Crystal; Theory; Remark; Adsorbate binding energy (negative = attractive) [eV]; E_form (ref. H2O(g), SiH4(g), H2(g)) [eV]
SiO on Al/Ni-terminated NiAl(110); optB88-vdW//rev-vdW-DF2; the same calculation in rev-vdW-DF2 missed its lab check; -2.19; -0.96